crystal	symmetry	case	theory	remark	result
magnesium plumbide	Fm-3m	at 300 K	r²SCAN	-	median phonon mean free path for heat conduction 31 nm; median phonon group velocity (heat-carrying modes) 1.8 km s⁻¹; median phonon lifetime (heat-carrying modes) 22 ps
CuCoCrO4	P4122	at 600 K	r²SCAN+U	-	size of cubic forces relative to harmonic forces in per cent for classical thermal motion 20; percentage contribution of four-phonon processes to the scattering of heat-carrying phonons 16; coherences' conductivity κ_C as a percentage of total lattice thermal conductivity 22
BiCdO2Cl	P21/m	-	r²SCAN+rVV10	-	specific heat at constant volume at 298 K 0.279 J/g·K
Ag2GaAlO4	P-3m1	-	r²SCAN	-	frequency ω of the strongest infrared-active mode 448 cm⁻¹; integrated IR intensity (strongest peak) 1822 km/mol; total infrared absorption intensity 5077 km/mol; maximum polar-mode LO frequency ω_LO 792 cm⁻¹
CrTiF6	P-1	-	r²SCAN+U and HSE06	-	total (electronic + ionic) dielectric constant 6.0
K3V(O2)4	I-42m	-	r²SCAN	-	maximum polar-mode LO frequency ω_LO 945 cm⁻¹
strontium metavanadate	C2/c	-	r²SCAN	-	centroid of the Sr-projected phonon DOS 130 cm⁻¹; centroid of the V-projected phonon DOS 405 cm⁻¹; centroid of the O-projected phonon DOS 421 cm⁻¹
Cs2Te5	Cmcm	-	r²SCAN with spin–orbit coupling	The undoped crystal's own electrons and holes change the coefficient by 10 μV/K or more up to 10¹⁸ per cm³ at 600 K and up to 10¹⁹ at 900 K, and the second set's often at heavier doping and lower temperature too. Those values, of which some even have their sign reversed, hang on the gap, and on giving electrons and holes the same relaxation time. r2SCAN usually makes a gap too narrow. HSE06 gives these bands a gap of 0.83 eV	undoped c-axis Seebeck coefficient at 300 K 108 μV/K; undoped c-axis Seebeck coefficient at 600 K 73 μV/K; undoped c-axis Seebeck coefficient at 900 K 50 μV/K
LaY2In3Te6	C2/m	-	r²SCAN with spin–orbit coupling	The undoped crystal's own electrons and holes change the coefficient by 10 μV/K or more up to 10¹⁸ per cm³ at 300 K, up to 10¹⁹ at 600 K and up to 10¹⁹ at 900 K, and the second set's often at heavier doping and lower temperature too. Those values hang on the gap, and on giving electrons and holes the same relaxation time. r2SCAN usually makes a gap too narrow. HSE06 gives these bands a gap of 0.28 eV	σ/τ (undoped, best-conducting axis, 300 K) 0.084 ×10¹⁸ per Ω m s; σ/τ (undoped, best-conducting axis, 600 K) 1.1 ×10¹⁸ per Ω m s; σ/τ (undoped, best-conducting axis, 900 K) 2.9 ×10¹⁸ per Ω m s; undoped conductivity-to-relaxation-time ratio in the second most conductive principal direction at 300 K 0.078 ×10¹⁸ per Ω m s; undoped conductivity-to-relaxation-time ratio in the second most conductive principal direction at 600 K 1.0 ×10¹⁸ per Ω m s; undoped conductivity-to-relaxation-time ratio in the second most conductive principal direction at 900 K 2.8 ×10¹⁸ per Ω m s
Ba2ScAlS5	Cmc21	at 600 K	r²SCAN+rVV10	-	median phonon mean free path for heat conduction 13 nm; median phonon group velocity (heat-carrying modes) 2.1 km s⁻¹; median phonon lifetime (heat-carrying modes) 6.0 ps
BaCaZnSb2	Cmc21	-	r²SCAN+rVV10 and r²SCAN	-	elastic tensor component C44 16.7 GPa; elastic tensor component C55 27.9 GPa; elastic tensor component C66 41.9 GPa
BaAg2SnSe2S2	C2	-	r²SCAN+rVV10 and r²SCAN	-	maximum TSM electromechanical coupling k² 2.2 %; maximum effective transverse piezoelectric coefficient e_31,f 0.25 C m⁻²; maximum piezoelectric energy-harvesting figure of merit (FOM) 0.61 GPa
V8N	P42/mnm	at 600 K	r²SCAN	-	size of cubic forces relative to harmonic forces in per cent for classical thermal motion 17; percentage contribution of four-phonon processes to the scattering of heat-carrying phonons 12; coherences' conductivity κ_C as a percentage of total lattice thermal conductivity 3
CaMn2As2	P-3m1	at 600 K	r²SCAN	-	lattice thermal conductivity κ_L 3.3 W/m·K; monoisotopic lattice thermal conductivity 3.3 W/m·K; lattice thermal conductivity at a grain size of 100 nm 2.5 W/m·K; lattice thermal diffusivity α_L 1.7 mm²/s; volumetric specific heat at constant volume 1.90 MJ/(m³ K); anharmonic phonon linewidth as a percentage of phonon frequency (weighted by heat capacity) 2.0
Hf3O3N2	Cmcm	at 300 K	r²SCAN	-	size of cubic forces relative to harmonic forces in per cent for classical thermal motion 12; percentage contribution of four-phonon processes to the scattering of heat-carrying phonons 5; coherences' conductivity κ_C as a percentage of total lattice thermal conductivity 2
InSbSe	Cm	at 300 K	r²SCAN+rVV10	-	single-grain lattice thermal conductivity κ_l (a axis, 100 nm grain) 0.57 W/m·K; b-axis lattice thermal conductivity of a single 100 nm grain 4.3 W/m·K; intragrain lattice thermal conductivity along c for a grain size of 100 nm 1.2 W/m·K
Ba4CaMn2MoO12	R3m	-	r²SCAN+U	-	magnetic moment 0.00 μ_B/atom
Na6WO6	R-3	-	r²SCAN	-	centroid of the Na-projected phonon DOS 225 cm⁻¹; centroid of the W-projected phonon DOS 181 cm⁻¹; centroid of the O-projected phonon DOS 420 cm⁻¹
BaAg2SiSeS3	P1	-	r²SCAN	-	RI for light linearly polarised in the direction θ = 85° (from z), φ = −137° (from x) 2.315; RI for light linearly polarised in the direction θ = 50° (from z), φ = 129° (from x) 2.428; RI for light linearly polarised in the direction θ = 41° (from z), φ = −40° (from x) 2.486
AgZnAsO4	I-4	-	r²SCAN with spin–orbit coupling	-	relaxation-time-normalized electrical conductivity of the undoped crystal at 900 K 0.0019 ×10¹⁸ per Ω m s
monoclinic zirconia	P21/c	mobile electrons	HSE06 with spin–orbit coupling	-	(PF/τ)_max (300 K) 8.7 ×10¹⁰ W/(m K² s); (PF/τ)_max (600 K) 22 ×10¹⁰ W/(m K² s); (PF/τ)_max (900 K) 37 ×10¹⁰ W/(m K² s)
SrAl2Ge2O8	P-3	electrons	HSE06 with spin–orbit coupling	-	S at carrier concentration 1e+18 cm⁻³ and T = 300 K -389 μV/K; S at carrier concentration 1e+19 cm⁻³ and T = 300 K -199 μV/K; S at carrier concentration 1e+20 cm⁻³ and T = 300 K -61 μV/K
YRh2Si	P63/mmc	-	r²SCAN	-	phonon cutoff energy 54 meV
Ca3MgTe4	P4/mmm	-	r²SCAN+rVV10	-	specific heat at constant volume at 298 K 0.294 J/g·K
Sc4Sn2CN	P-3m1	-	r²SCAN	-	ħω_p 4.3 eV; square root of the mean-square Fermi velocity 0.51 ×10⁶ m/s; N(E_F) for both spins 0.46 per eV per atom; EPC constant λ 0.31; electron–phonon transport coupling constant λ_tr 0.46; λ_tr-weighted median phonon energy 12 meV
BaSn4(PO4)6	R-3	-	HSE06	-	ε_∞ 2.70; RI 1.64; optical anisotropy Δn 0.023; sub-gap reflectivity R 0.059; electronic dipole polarizability 41.0 Å³ per formula unit
zirconium pentatelluride	Cmcm	holes in the valence band	r²SCAN with spin–orbit coupling	The undoped crystal's own electrons and holes change the coefficient by 10 μV/K or more up to 10¹⁹ per cm³ at 300 K, up to 10²⁰ at 600 K and up to 10²⁰ at 900 K, and the second set's often at heavier doping and lower temperature too. Those values, of which some even have their sign reversed, hang on the gap, and on giving electrons and holes the same relaxation time. r2SCAN usually makes a gap too narrow. HSE06 gives these bands a gap of 0.07 eV	(PF/τ)_max (300 K) 13 ×10¹⁰ W/(m K² s); (PF/τ)_max (600 K) 35 ×10¹⁰ W/(m K² s); (PF/τ)_max (900 K) 49 ×10¹⁰ W/(m K² s)
spinel Tm2MgSe4	-	-	r²SCAN+rVV10	-	volume 26.8 A^3/atom
FeGeF6	P-1	-	r²SCAN+U	without LO-TO splitting	highest Γ-point phonon frequency 651 cm⁻¹
alpha-sodium aluminate	R-3m	-	r²SCAN	-	maximum phonon frequency 825 cm⁻¹; highest longitudinal-optic mode frequency at the Brillouin zone centre 824 cm⁻¹; phonon band centre 415 cm⁻¹; Debye temp. (from avg. phonon frequency) 796 K; largest frequency gap in the phonon band structure 0 cm⁻¹; zero-point vibrational energy (ZPVE) 77.2 meV atom⁻¹
Ga3AsTeSe2	Cm	-	r²SCAN+rVV10 and r²SCAN	-	isotropic average of the electronic dielectric tensor 8.96
Y3(BO3)S3	P-1	at 600 K	r²SCAN	-	median phonon mean free path for heat conduction 13 nm; median phonon group velocity (heat-carrying modes) 3.1 km s⁻¹; median phonon lifetime (heat-carrying modes) 3.7 ps